Computed values

According to PBEsol, the (010) surface plane of monoclinic Ba₂ThCu₂S₅ (C2/m, #12) (4.1 Å thick) has a surface formation energy of 0.63 J m-2.
At the r2SCAN level, the (100) surface plane of orthorhombic Sr₂MgBi₂ (Cmc2₁, #36) (7.3 Å thick) shows a surface formation energy of 0.76 J m-2.
At the PBEsol level, the (110) surface plane of tetragonal Sc₃RuPt₂ (P4/mmm, #123) (4.6 Å thick) shows a surface formation energy of 1.64 J m-2.
At the r2SCAN level, the (112̄0) surface plane of rhombohedral AuAg₃In (R3m, #160) (5.9 Å thick) shows a surface formation energy of 0.77 J m-2.